Simulation summary

compound	symmetry	system	functional	remark	result
Ga2PSb	R3m	-	r²SCAN	doubtful	electronic DOS in a window of about ±0.2 eV centered on the Fermi energy 0.018 states/eV per atom
NiAs-type TiAs	P63/mmc	+1.6% biaxial strain in the (0001) plane	PBEsol	-	electronic DOS in a window of about ±0.2 eV centered on the Fermi energy 0.782 states/eV per atom; ⟨v_F⟩ 3.004 10⁵ m/s; strain energy E_s 3.235 meV per atom; mean in-plane stress (negative in compression) 2.379 GPa
Pt4TiSi3	Pm	-0.8% biaxial strain in the (010) plane	PBEsol	-	electronic DOS in a window of about ±0.2 eV centered on the Fermi energy 0.369 states/eV per atom; strain energy E_s 0.371 meV per atom; mean in-plane stress (negative in compression) -0.466 GPa
SrCuOS	Pm	-1% uniaxial strain along [100]	RPBE	-	electronic DOS in a window of about ±0.2 eV centered on the Fermi energy 0.374 states/eV per atom
AuGaO2	P6_3/mmc	-	WC	doubtful	electronic DOS in a window of about ±0.2 eV centered on the Fermi energy 0.061 states/eV per atom
Si2CGe	P3m1	-1.2% uniaxial strain along [0001]	LAK	-	electronic DOS in a window of about ±0.2 eV centered on the Fermi energy 0.116 states/eV per atom; strain energy E_s 2.271 meV per atom; σ (uniaxial, tension positive) -3.946 GPa
TaNb2VC2	Cm	-	r²SCAN	-	electronic DOS in a window of about ±0.2 eV centered on the Fermi energy 0.313 states/eV per atom
Ni6GaSn	P-6m2	+3.6% biaxial strain in the (0001) plane, other dimensions held	LDA	doubtful	electronic DOS in a window of about ±0.2 eV centered on the Fermi energy 0.745 states/eV per atom